indium gallium oxide (amorphous, 1 In per 2 Ga), Ga atom (bonded to 4 O; 3.76 Å from the defect) at interstitial H (charge -1; as H on metal; nearest metals Ga at 1.7 Å, In at 2.1 Å, Ga at 2.5 Å, Ga at 3.1 Å and Ga at 3.4 Å)
functional: r2SCAN meta-GGA
remark: such values missed their lab check; a learned potential made the glass; usually not the lowest form at this charge; the sign means little, as η is near 1
gallium-71 quadrupolar coupling C_Q: 12.0 MHz
quadrupole asymmetry parameter η: 0.93

indium gallium oxide (amorphous, 1 In per 5 Ga), Ga atom (bonded to 4 O; 3.40 Å from the defect) at an O vacancy with two H 3.9 and 4.1 Å away (charge 0; as two H on metals; the missing O was bonded to 3 Ga; the metals nearest to the vacant site are Ga at 2.1 Å, Ga at 2.1 Å, Ga at 2.8 Å, Ga at 2.9 Å and Ga at 2.9 Å)
functional: r2SCAN meta-GGA
remark: such values missed their lab check; a learned potential made the glass; includes a lasting rearrangement of the glass
gallium-71 quadrupolar coupling C_Q: -13.3 MHz
quadrupole asymmetry parameter η: 0.05

Ga2O3 in the amorphous phase, Ga atom (bonded to 5 O at 1.84 to 2.03 Å), defect-free, quenched sample 6
functional: HSE06 on r2SCAN geometries
remark: such values missed their lab check; a learned potential made the glass; the sign means little, as η is near 1
gallium-71 quadrupolar coupling C_Q: -26.2 MHz

amorphous mixed oxide of indium, gallium and zinc in the atomic proportions 1:4:1, Ga atom (bonded to 4 O; 3.52 Å from the defect) at an O vacancy (charge +2; the missing O was bonded to 1 Ga and 2 Zn; nearest metals Ga at 2.2 Å, Zn at 2.4 Å, Zn at 2.6 Å, Ga at 3.2 Å and Ga at 3.5 Å)
functional: LAK on r2SCAN geometries
remark: such values missed their lab check; a learned potential made the glass; includes a lasting rearrangement of the glass
gallium-71 quadrupolar coupling C_Q: -18.7 MHz

gallium zinc oxide (amorphous, 5 Ga per 1 Zn), Ga atom (with a share of the trapped electrons; neighbours O at 1.93, 1.95 and 1.97 Å; nearest metal Zn at 2.60 Å; 1.29 Å from the defect) at an O vacancy (charge 0; the missing O was bonded to 2 Ga and 1 Zn; nearest metals Ga at 1.3 Å, Zn at 1.8 Å, Ga at 2.4 Å, Ga at 2.9 Å and Zn at 3.5 Å)
functional: HSE06 on r2SCAN geometries
remark: such values missed their lab check; a learned potential made the glass
gallium-71 quadrupolar coupling C_Q: -30.1 MHz
quadrupole asymmetry parameter η: 0.19

gallium zinc oxide (amorphous, 2 Ga per 1 Zn), Ga atom (bonded to 4 O; 2.88 Å from the defect) at interstitial H (charge -1; as H on metal; nearest metals Zn at 1.6 Å, Ga at 1.9 Å, Ga at 2.9 Å, Ga at 2.9 Å and Ga at 3.0 Å)
functional: LAK on r2SCAN geometries
remark: such values missed their lab check; a learned potential made the glass; usually not the lowest form at this charge; the sign means little, as η is near 1
gallium-71 quadrupolar coupling C_Q: -15.1 MHz

gallium zinc oxide (amorphous, 1 Ga per 1 Zn), Ga atom (bonded to 4 O; 3.90 Å from the defect) at interstitial H (charge -1; as H on metal; nearest metals Zn at 1.6 Å, Ga at 1.8 Å, Zn at 2.4 Å, Ga at 3.0 Å and Zn at 3.1 Å)
functional: r2SCAN meta-GGA
remark: such values missed their lab check; a learned potential made the glass; usually not the lowest form at this charge
gallium-71 quadrupolar coupling C_Q: 9.8 MHz
quadrupole asymmetry parameter η: 0.37